Calculated properties

When a (010) surface slab of InTi4 (~8 Å slab cut parallel to the {001} planes of the tetragonal parent structure) is calculated with HSE06 (remark: doubtful: the cells may be in different spin or electronic states, so their differences needn't come from the stated change), the work function is 3.63 eV.
We ran HSE06 on the (1 1 0) facet of tetragonal RuWTaTi (#99) (4.4 Å slab) and found that its work function is 4.57 eV.
We ran LDA on the (1 1 0) facet of tetragonal In5NiPd4 (#123) (6.8 Å slab) and found that its work function is 4.59 eV.
When the (1 0 0) facet of tetragonal GaPdRuHf (#119) (8.4 Å slab) is calculated with r2SCAN+rVV10, the work function is 4.25 eV.
We ran LDA on the (0001) surface of Ta2Nb5 (R-3m) (13.3 Å film) and found that its work function is 3.71 eV.
We ran GGA-PBEsol on a (101) surface slab of Ta4GeSi (roughly 8 Å in thickness, outermost Ge sites occupied by Pb) and found that its work function is 4.14 eV.
When the (0 0 1) facet of monoclinic CuCo6 (#12) (14.7 Å slab) is calculated with r²SCAN, the work function is 4.51 eV.
We ran r2SCAN+D3(BJ) on the (0 0 1) facet of tetragonal InAu3Sb2 (#139) (8.6 Å slab) and found that its work function is 4.58 eV.
We ran HSE06 on the (110) surface of ScZrIrAg (F-43m) (9.3 Å film) and found that its work function is 3.87 eV.
We ran N12 on the (1 1 0) facet of cubic VCo (#221) (6.1 Å slab) and found that its work function is 4.30 eV.
We ran SOGGA on a (010) surface slab of IrLa2MgO6 (thickness t ≈ 8 Å) and found that its work function is 4.48 eV.
We ran WC on the (110) surface of LaNi3Zn2 (Cmcm) (6.1 Å film) and found that its work function is 2.87 eV.
We ran r²SCAN on the (0 0 1) facet of monoclinic AuV2 (#12) (5.9 Å slab) and found that its work function is 4.66 eV.
When a (110) surface slab of Cu2RhMg3 (thickness t ≈ 9 Å) is calculated with HSE06, the work function is 3.91 eV.
When the (11-20) facet of hexagonal GaSc4C2Sb (#187) (6.6 Å slab) is calculated with vdW-DF3-opt2 (remark: doubtful), the work function is 3.24 eV.
When the (100) surface of PtPd8Zn2 (C2/m) (6.7 Å film) is calculated with GGA-PBEsol, the work function is 4.76 eV.